First-principles data

We ran r²SCAN on NaAg2AlCl6 (space group R3) and found that its theoretical density is 3.549 g/cm³, its mean nearest-neighbour distance is 2.434 Å, its lattice parameter a is 6.672 Å, its lattice parameter c is 17.42 Å and its mean distance between the aluminum site and the 6 closest atoms is 2.340 Å.
When RuTiTe (space group F-43m) is calculated with r²SCAN, the theoretical density is 8.082 g/cm³, the mean nearest-neighbour distance is 2.643 Å, the lattice parameter a is 6.103 Å and the mean distance between the ruthenium site and the 8 closest atoms is 2.643 Å.
When Nb9FeRu2 (space group C2/m) is calculated with GGA-PBEsol, the theoretical density is 9.413 g/cm³, the mean nearest-neighbour distance is 2.738 Å, the lattice parameter a is 9.013 Å, the b-axis length is 6.357 Å, the lattice parameter c is 7.103 Å and the angle β between the conventional lattice vectors a and c is 108.5 degrees.
When AuAgIr2Y4C2 (space group I4/mmm) is calculated with r²SCAN, the theoretical density is 9.193 g/cm³, the mean nearest-neighbour distance is 2.402 Å, the lattice parameter a is 7.091 Å, the lattice parameter c is 7.679 Å, the mean separation ⟨d⟩ between gold and its 22 closest neighbors is 3.608 Å and the mean separation ⟨d⟩ between silver and its 22 closest neighbors is 3.608 Å.
We ran r²SCAN on ordered AgAl0.5Ga0.5O2 (space group P-3m1) (superlattice period 1 + 1) and found that its theoretical density is 6.787 g/cm³, its mean nearest-neighbour distance is 1.995 Å, its lattice parameter a is 2.935 Å, its lattice parameter c is 12.35 Å, its mean separation ⟨d⟩ between aluminum and its 6 closest neighbors is 1.937 Å and its mean separation ⟨d⟩ between gallium and its 6 closest neighbors is 1.981 Å.
When InTi4SiC2 (space group P-6m2) is calculated with r²SCAN, the theoretical density is 5.339 g/cm³, the mean nearest-neighbour distance is 2.298 Å, the lattice parameter a is 3.093 Å, the lattice parameter c is 13.45 Å and the mean distance between the indium site and the 12 closest atoms is 3.054 Å.
When MnNb5 (space group Cmmm) is calculated with r²SCAN, the theoretical density is 8.583 g/cm³, the mean nearest-neighbour distance is 2.693 Å, the lattice parameter a is 4.654 Å, the b-axis length is 13.45 Å, the lattice parameter c is 3.211 Å and the mean distance between the manganese site and the 14 closest atoms is 2.941 Å.
We ran r²SCAN on Rb2I2BrCl3 (space group R3m) and found that its theoretical density is 3.627 g/cm³, its mean nearest-neighbour distance is 2.844 Å, its lattice parameter a is 6.222 Å, its lattice parameter c is 25.03 Å, its average Br nearest-neighbor distance is 2.689 Å and its average Cl nearest-neighbor distance is 2.568 Å.
We ran r²SCAN on AlGa2Pt2 (space group P-3m1) and found that its theoretical density is 11.44 g/cm³, its mean nearest-neighbour distance is 2.524 Å, its lattice parameter a is 4.240 Å, its lattice parameter c is 5.190 Å and its mean distance between the platinum site and the 11 closest atoms is 2.708 Å.
We ran r²SCAN on ordered Pd3In1.5Ga0.5Mg (space group Cmmm) and found that its theoretical density is 9.320 g/cm³, its mean nearest-neighbour distance is 2.714 Å, its lattice parameter a is 4.500 Å, its b-axis length is 13.54 Å, its lattice parameter c is 6.442 Å and its mean distance between the magnesium site and the 8 closest atoms is 2.746 Å.
Experiment gives unstrained Mg2SiO4 (ringwoodite, Fd-3m) a density of 3.56 g/cm³. We ran r²SCAN on Mg2SiO4 (space group Fd-3m) (under biaxial strain of +1% in the (110) plane) and found that its theoretical density is 3.516 g/cm³, its mean nearest-neighbour distance is 1.783 Å, its shortest bond length from Si to its first coordination sphere is 1.668 Å, its maximum first-shell Si–neighbour separation r_max is 1.670 Å and its ε_⊥ (normal to the (110) plane) is -0.535 %.
When NbWC2 (space group P31m) is calculated with r²SCAN, the theoretical density is 10.73 g/cm³, the mean nearest-neighbour distance is 2.095 Å, the lattice parameter a is 5.254 Å, the lattice parameter c is 5.842 Å and the d_avg (Nb site to first-shell neighbours) is 2.196 Å.
When Ba4Cd2BiAsSb2 (space group Pm) is calculated with r²SCAN, the theoretical density is 5.829 g/cm³, the mean nearest-neighbour distance is 3.093 Å, the lattice parameter a is 8.726 Å, the b-axis length is 4.943 Å, the lattice parameter c is 8.979 Å and the angle β between the conventional lattice vectors a and c is 106.8 degrees.
We ran r²SCAN on ordered Ba0.5Sr0.5LaZn2Si2 (space group C2/m) and found that its theoretical density is 5.066 g/cm³, its mean nearest-neighbour distance is 2.744 Å, its lattice parameter a is 19.75 Å, its b-axis length is 4.255 Å, its lattice parameter c is 7.368 Å and its angle β between the conventional lattice vectors a and c is 111.9 degrees.
We ran r²SCAN on TaNa3SSe3 (space group R3m) and found that its theoretical density is 2.445 g/cm³, its mean nearest-neighbour distance is 2.527 Å, its lattice parameter a is 9.856 Å, its lattice parameter c is 12.57 Å and its mean separation ⟨d⟩ between sodium and its 4 closest neighbors is 2.906 Å.
We ran HSE on CaSe2 (space group C2/c) and found that its theoretical density is 4.208 g/cm³, its mean nearest-neighbour distance is 2.615 Å, its lattice parameter a is 9.435 Å, its b-axis length is 4.545 Å, its lattice parameter c is 8.464 Å and its angle β between the conventional lattice vectors a and c is 120.6 degrees.
When HfZr2As4 (space group I-42d) is calculated with r²SCAN, the theoretical density is 8.117 g/cm³, the mean nearest-neighbour distance is 2.764 Å, the lattice parameter a is 8.142 Å, the lattice parameter c is 8.154 Å, the mean separation ⟨d⟩ between hafnium and its 8 closest neighbors is 2.807 Å and the mean separation ⟨d⟩ between zirconium and its 8 closest neighbors is 2.827 Å.
When Zr4C3N (space group Cmmm) is calculated with r²SCAN, the theoretical density is 6.716 g/cm³, the mean nearest-neighbour distance is 2.338 Å, the lattice parameter a is 6.623 Å, the b-axis length is 9.360 Å, the lattice parameter c is 3.310 Å and the mean distance between the zirconium site and the 6 closest atoms is 2.341 Å.
We ran r²SCAN on AlW4MgC2 (space group P-6m2) and found that its theoretical density is 12.34 g/cm³, its mean nearest-neighbour distance is 2.305 Å, its lattice parameter a is 2.996 Å, its lattice parameter c is 14.04 Å and its mean distance between the tungsten site and the 3 closest atoms is 2.119 Å.
In the lab, BaC2 (tetragonal, I4/mmm) shows a density of 3.895 g/cm³ (X-ray). We ran r²SCAN on BaC2 (space group C2/c) and found that its theoretical density is 3.837 g/cm³, its mean nearest-neighbour distance is 1.824 Å, its lattice parameter a is 7.544 Å, its b-axis length is 4.817 Å, its lattice parameter c is 8.078 Å and its angle β between the conventional lattice vectors a and c is 107.9 degrees.
We ran r²SCAN on BeCsAs (space group P-6m2) and found that its theoretical density is 4.534 g/cm³, its mean nearest-neighbour distance is 2.757 Å, its lattice parameter a is 3.919 Å, its lattice parameter c is 5.969 Å and its mean distance between the cesium site and the 12 closest atoms is 3.745 Å.
When Zn3CdBe3Se7 (space group R3m) is calculated with r²SCAN, the theoretical density is 4.988 g/cm³, the mean nearest-neighbour distance is 2.334 Å, the lattice parameter a is 3.890 Å, the lattice parameter c is 67.72 Å and the d_avg (Se site to first-shell neighbours) is 2.379 Å.
We ran r²SCAN on ordered Hg0.5Mg0.5C2N2S2 (space group I-4) and found that its theoretical density is 2.663 g/cm³, its mean nearest-neighbour distance is 1.465 Å, its lattice parameter a is 11.35 Å and its mean distance between the magnesium site and the 4 closest atoms is 2.029 Å.
We ran r²SCAN on GaAlP2 (space group I-42d) and found that its theoretical density is 3.226 g/cm³, its mean nearest-neighbour distance is 2.366 Å, its lattice parameter a is 5.466 Å, its lattice parameter c is 10.94 Å and its mean separation ⟨d⟩ between gallium and its 4 closest neighbors is 2.366 Å.
We ran r²SCAN on Mg2Li2Sr3P4 (space group P-3m1) and found that its theoretical density is 2.992 g/cm³, its mean nearest-neighbour distance is 2.725 Å, its lattice parameter a is 4.335 Å, its lattice parameter c is 15.32 Å and its mean distance between the lithium site and the 3 closest atoms is 2.503 Å.
When Mo5ZrC6 (space group P4/mmm) is calculated with GGA-PBEsol, the theoretical density is 8.455 g/cm³, the mean nearest-neighbour distance is 2.162 Å, the lattice parameter a is 3.104 Å, the lattice parameter c is 13.11 Å and the mean distance between the molybdenum site and the 6 closest atoms is 2.186 Å.
When Sc4PdPt3Zn2 (space group Cm) is calculated with r²SCAN, the theoretical density is 9.247 g/cm³, the mean nearest-neighbour distance is 2.628 Å, the lattice parameter a is 6.978 Å, the b-axis length is 7.670 Å, the lattice parameter c is 6.977 Å and the angle β between the conventional lattice vectors a and c is 105.4 degrees.
When Ga2Ru3Ta (space group P4/mmm) is calculated with r²SCAN, the theoretical density is 12.08 g/cm³, the mean nearest-neighbour distance is 2.634 Å, the lattice parameter a is 3.092 Å, the lattice parameter c is 8.966 Å and the mean distance between the gallium site and the 14 closest atoms is 2.812 Å.
We ran r²SCAN on NbSrNO2 (space group P4mm) and found that its theoretical density is 5.372 g/cm³, its mean nearest-neighbour distance is 2.054 Å, its lattice parameter a is 3.942 Å, its lattice parameter c is 4.506 Å and its mean distance between the strontium site and the 12 closest atoms is 2.954 Å.
Measurements on PtSe2 (P-3m1) find a density of 9.53 g/cm³ and a = 3.724, c = 5.062 Å (trigonal, C6). When 1T-PtSe2 (space group P-3m1) is calculated with r2SCAN+rVV10, the theoretical density is 9.253 g/cm³, the mean nearest-neighbour distance is 2.515 Å, the lattice parameter a is 3.731 Å, the lattice parameter c is 5.255 Å and the mean distance between the platinum site and the 6 closest atoms is 2.515 Å.
When Pt3Se2S6 (space group P1) is calculated with r²SCAN, the theoretical density is 7.543 g/cm³, the mean nearest-neighbour distance is 2.294 Å, the lattice parameter a is 5.879 Å, the b-axis length is 5.905 Å, the lattice parameter c is 5.935 Å and the mean separation ⟨d⟩ between selenium and its 3 closest neighbors is 2.439 Å.
We ran GGA-PBEsol on In2Ag3NiAu2 (space group C222) and found that its theoretical density is 12.37 g/cm³, its mean nearest-neighbour distance is 2.831 Å, its lattice parameter a is 5.844 Å, its b-axis length is 7.830 Å, its lattice parameter c is 5.901 Å and its mean separation ⟨d⟩ between silver and its 12 closest neighbors is 2.887 Å.